Calculated properties

bare MgO(100), surface Mg atom (bonded to 5 O, and to F of the adsorbate; 0.1 Å above the adsorbate-free surface's top heavy atom; one of 2 alike) beside intact adsorbed ClF3, coverage 0.71 per nm² by PBEsol ΔSCF on r²SCAN+rVV10 geometries (remark: its lab check passed, but had no case like this; its calibration, in a metal, may not carry over; at best metastable, as a reacted form is lower) => Mg 2p3/2 binding energy (referenced to the vacuum level of the adsorbate-free surface, calibrated to one measured line) 53.68 eV